formula & symmetry & system & theory & remark & isotropic hf interaction constant a of ⁶⁹Ga [MHz] & b(⁶⁹Ga) (axial hf term, A∥ = a + 2b) [MHz] \\
\hline
wurtzite GaN & - & S incorporated on the N sublattice adjacent to Fe incorporated on the Ga sublattice, charge +1, spin 5/2, about C3v symmetry, nucleus: Ga with 4 N at 1.94 to 1.98 Å, 4.77 Å from the atom with the most spin & r2SCAN on HSE06 geometries & the isotropic part lacks core polarization; in a test radical the isotropic part was over 25% off the all-electron value & 4.37 & 0.70 \\
zinc blende GaP & F-43m & Li incorporated on the Ga sublattice, charge -1, spin 1/2, about C3v symmetry, nucleus: Ga with 4 P at 2.31 to 2.38 Å, 4.6 Å from the atom with the most spin, mean of 6 alike & HSE & the isotropic part lacks core polarization & -7.72 & -0.19 \\
zinc-blende GaAs & F-43m & Se on As's site next to a vacancy of Ga, charge -1, spin 1/2, about Cs symmetry, nucleus: Ga with 4 As at 2.46 to 2.50 Å, 2.47 Å from the atom with the most spin, mean of 2 alike & r2SCAN on HSE06 geometries & probably depends on the cell's size; the isotropic part lacks core polarization; in a test radical the isotropic part was over 25% off the all-electron value & 25.2 & 9.73 \\
monoclinic Ga2O3 & - & Si incorporated on the Ga sublattice adjacent to Be incorporated on the Ga sublattice, charge +1, spin 1/2, on the Ga site with 4 O at a mean 1.84 Å and the Ga site with 4 O at a mean 1.84 Å, about Cs symmetry, nucleus: Ga with 4 O at 1.83 to 1.89 Å, 4.37 Å from the atom with the most spin & r2SCAN on HSE06 geometries & the isotropic part lacks core polarization; in a test radical the isotropic part was over 25% off the all-electron value & -3.58 & 0.20 \\